Fe$_{2}$ClF$_{5}$ in C2 | r2SCAN+U | largest altermagnetic splitting 0.62 eV | mean altermagnetic splitting 0.069 eV | lead of the best altermagnetic order over the best other 35.5 meV per magnetic atom
Mn$_{2}$SnCl$_{6}$ in Pnnm | r2SCAN+U | largest altermagnetic splitting 0.22 eV | mean altermagnetic splitting 0.048 eV | lead of the best altermagnetic order over the best other 0.9 meV per magnetic atom
ReCl4 in C2 | r2SCAN+rVV10 | largest altermagnetic splitting 0.20 eV | mean altermagnetic splitting 0.043 eV | lead of the best altermagnetic order over the best other 0.0 meV per magnetic atom
FeTiO3 in Cc | r2SCAN+U | largest altermagnetic splitting 0.07 eV | mean altermagnetic splitting 0.019 eV | lead of the best altermagnetic order over the best other 1.5 meV per magnetic atom
ZnCo4O5 in I-4 | r2SCAN+U | largest altermagnetic splitting 0.14 eV | mean altermagnetic splitting 0.022 eV | lead of the best altermagnetic order over the best other 0.2 meV per magnetic atom
manganese chloride in I$\bar{4}$2d | r2SCAN+U | largest altermagnetic splitting 0.10 eV | lead of the best altermagnetic order over the best other 21.6 meV per magnetic atom
NiBaO₂ in I4̄2d | r2SCAN+U | largest altermagnetic splitting 0.20 eV | mean altermagnetic splitting 0.052 eV | lead of the best altermagnetic order over the best other 0.3 meV per magnetic atom
hexagonal manganese telluride | r2SCAN+rVV10 | largest altermagnetic splitting 1.18 eV | mean altermagnetic splitting 0.267 eV | lead of the best altermagnetic order over the best other 39.7 meV per magnetic atom
libethenite-type cobalt hydroxyphosphate | r2SCAN+U | largest altermagnetic splitting 0.15 eV | mean altermagnetic splitting 0.009 eV | lead of the best altermagnetic order over the best other 3.7 meV per magnetic atom
MgMnS$_{2}$ in P$\bar{6}$m2 | r2SCAN+rVV10 | largest altermagnetic splitting 0.17 eV | lead of the best altermagnetic order over the best other 0.4 meV per magnetic atom
chalcopyrite copper iron sulfide | r2SCAN+rVV10 | largest altermagnetic splitting 0.16 eV | lead of the best altermagnetic order over the best other 68.6 meV per magnetic atom
MgMn$_{3}$Te$_{4}$ in Pmma | r2SCAN+rVV10 | largest altermagnetic splitting 0.69 eV | mean altermagnetic splitting 0.125 eV | lead of the best altermagnetic order over the best other 5.7 meV per magnetic atom
Mg4Mn2SiO8 in I4/mmm | r2SCAN+U | largest altermagnetic splitting 0.41 eV | mean altermagnetic splitting 0.116 eV | lead of the best altermagnetic order over the best other 15.8 meV per magnetic atom
Na$_{2}$MnCl$_{4}$ in Pbam | r2SCAN+U+rVV10 | largest altermagnetic splitting 0.03 eV | mean altermagnetic splitting 0.003 eV | lead of the best altermagnetic order over the best other 0.0 meV per magnetic atom
FeOF in Pmn21 | r2SCAN+rVV10 | largest altermagnetic splitting 0.44 eV | mean altermagnetic splitting 0.102 eV | lead of the best altermagnetic order over the best other 26.7 meV per magnetic atom
TlW$_{2}$Cl$_{7}$ in P4$_{2}$/mmc | r2SCAN+U+rVV10 | largest altermagnetic splitting 0.38 eV | mean altermagnetic splitting 0.076 eV | lead of the best altermagnetic order over the best other 16.0 meV per magnetic atom
NaBiCu2O4 in Imm2 | r2SCAN | largest altermagnetic splitting 0.15 eV | mean altermagnetic splitting 0.022 eV | lead of the best altermagnetic order over the best other 7.8 meV per magnetic atom
FeMoO4 in I41md | r2SCAN+U | largest altermagnetic splitting 0.72 eV | mean altermagnetic splitting 0.202 eV | lead of the best altermagnetic order over the best other 23.4 meV per magnetic atom
CrBrF2 in I41/amd | r2SCAN+U | largest altermagnetic splitting 0.29 eV | mean altermagnetic splitting 0.040 eV | lead of the best altermagnetic order over the best other 21.1 meV per magnetic atom
CaMoO$_{3}$ in Pnma | r2SCAN+U | largest altermagnetic splitting 0.07 eV | mean altermagnetic splitting 0.011 eV | lead of the best altermagnetic order over the best other 15.4 meV per magnetic atom
RuSbO₄ in I4₁md | r2SCAN | largest altermagnetic splitting 0.46 eV | mean altermagnetic splitting 0.089 eV | lead of the best altermagnetic order over the best other 5.1 meV per magnetic atom
CaFeF$_{5}$ in C2/c | r2SCAN+U | largest altermagnetic splitting 0.12 eV | mean altermagnetic splitting 0.027 eV | lead of the best altermagnetic order over the best other -0.3 meV per magnetic atom
Na2CuMnCl6 in P21/c | r2SCAN+rVV10 | largest altermagnetic splitting 0.23 eV | mean altermagnetic splitting 0.044 eV | lead of the best altermagnetic order over the best other 1.2 meV per magnetic atom
Mn$_{4}$SeS$_{3}$ in P$\bar{6}$m2 | r2SCAN | largest altermagnetic splitting 0.32 eV | mean altermagnetic splitting 0.062 eV | lead of the best altermagnetic order over the best other 58.0 meV per magnetic atom